Simulation summary

At the HSE06 on r²SCAN geometries level, an O atom (neighbours Zn at 1.97 Å (which has 4 O), In at 2.06 Å (4 O), In at 2.10 Å (5 O); 2.63 Å from the defect) at an O vacancy (charge +1; the missing O was bonded to 3 In; nearest metals In at 2.1 Å, In at 2.3 Å, In at 2.5 Å, Ga at 3.2 Å and Zn at 3.6 Å) in amorphous InGaZnO4 of low density (4.75 g/cm³) (remark: not checked against measurements; a learned potential made the glass; it may ionize in a larger cell; this form is never the stable one in HSE06) shows a ¹⁷O a_iso of -126 MHz, a ¹⁷O hyperfine coupling A_xx (smallest-magnitude principal value) of -116 MHz, an intermediate-magnitude principal value of the ¹⁷O hyperfine tensor of -118 MHz and a largest-magnitude principal value of the ¹⁷O hyperfine tensor of -142 MHz.